Computed values

Compound  Case  Theory  Remark  Thermochemical threshold energy at 0 K [eV]
gas-phase dissociative ionization e⁻ + RhCp(PH3) → RhCp⁺ + PH3 + 2 e⁻  -  r2SCAN-D4//ωB97X-D3(BJ)  not checked against measurements; a ground state's spin is unsure  8.29
gas-phase dissociative electron attachment e⁻ + Sn(NHMe)(NEtMe) → Sn(NEtMe)⁻ + NHMe  -  B2GP-PLYP-D3(BJ)//ωB97X-D3(BJ)  not checked against measurements  2.31
gas-phase electron-impact dissociative ionization e + RuCl3(NH2) → RuCl2(NH2)⁺ + Cl + 2e  -  CCSD(T)//ωB97X-D3(BJ)  not checked against measurements; some of this molecule's thresholds have a large triples correction  11.26
gas-phase electron-impact dissociative ionization e + BiBr3 → BiBr2⁺ + Br + 2e  -  CCSD(T)//ωB97X-D3(BJ)  not checked against measurements  10.54
the gas-phase dissociative ionization e⁻ + SnF3Cl → SnF2Cl⁺ + F + 2 e⁻  -  ωB97M-V//ωB97X-D3(BJ)  not checked against measurements  14.08
the gas-phase ion-pair formation e⁻ + SnHI → SnH⁺ + I⁻ + e⁻  -  B2GP-PLYP-D3(BJ)//ωB97X-D3(BJ)  not checked against measurements  7.10
the gas-phase dissociative ionization e⁻ + GaMe(hfac) → Ga(hfac)⁺ + CH3 + 2 e⁻  hfac: hexafluoroacetylacetonato  B2GP-PLYP-D3(BJ)//ωB97X-D3(BJ)  not checked against measurements  10.34
the gas-phase dissociative ionization e⁻ + VO(OiPr) → V(OiPr) + O⁺ + 2 e⁻  -  CCSD(T)//ωB97X-D3(BJ)  not checked against measurements; a large triples correction  20.22
the gas-phase dissociative ionization e⁻ + InMe(OSiMe3) → In(OSiMe3) + CH3⁺ + 2 e⁻  -  r2SCAN-D4//ωB97X-D3(BJ)  not checked against measurements  10.69
electron-induced heterolytic cleavage of gas-phase VO into the V cation and the O anion  -  ωB97M-V//ωB97X-D3(BJ)  not checked against measurements; unsure, as CCSD(T) disagrees  11.21
gas-phase dissociative electron attachment e⁻ + Ir(MeCp)(C2H4) → Ir(C2H4)⁻ + MeCp  -  PBE0-D3(BJ)//ωB97X-D3(BJ)  not checked against measurements; a ground state's spin is unsure  3.28
dissociative electron ionisation of an isolated RuOF molecule giving neutral RuO, F⁺ and 2 outgoing electrons  -  PBE0-D3(BJ)//ωB97X-D3(BJ)  not checked against measurements; a ground state's spin is unsure  21.84
gas-phase dissociative electron attachment e⁻ + ZrCl2(OMe)2 → ZrCl2(OMe) + OCH3⁻  -  ωB97M-V//ωB97X-D3(BJ)  not checked against measurements  3.42
gas-phase dissociative ionization e⁻ + ZnMe(SH) → Zn(SH) + CH3⁺ + 2 e⁻  -  B2GP-PLYP-D3(BJ)//ωB97X-D3(BJ)  not checked against measurements  12.83
the gas-phase dissociative ionization e⁻ + SnF4(NHMe2) → SnF3(NHMe2)⁺ + F + 2 e⁻  -  PBE0-D3(BJ)//ωB97X-D3(BJ)  not checked against measurements  12.00
the gas-phase dissociative electron attachment e⁻ + Ge(CF3) → Ge + CF3⁻  -  PBE0-D3(BJ)//ωB97X-D3(BJ)  not checked against measurements; an atom's spin-orbit lowering may be too small  0.98